formula & case & functional & remark & result \\
\hline
reaction SeBr(NH$_{2}$)(g) + e⁻ → Se(NH$_{2}$)⁺(g) + Br⁻(g) + e⁻ & - & r²SCAN-D4//ωB97X-D3(BJ) & not checked against measurements & 0 K thermochemical threshold energy 7.45 eV \\
(2×1)-reconstructed Si$_{0.5}$Ge$_{0.5}$(100) with each dimer atom capped by a single H & Cl atom (bonded to Ge of the surface) of reacted SOCl2 (split into ClOS (on Si) and Cl (on Ge)), coverage 0.82 per nm² & r²SCAN on r²SCAN+rVV10 geometries & one random arrangement of the alloy; other products may be lower & ground-state Bader charge of Cl -0.54 e; Bader atomic charge q(Cl) in the core-hole final state, hole charge counted 0.08 e; increase in the adsorbate's Bader electron population with the core hole (an overestimate of the charge transfer) 0.34 \\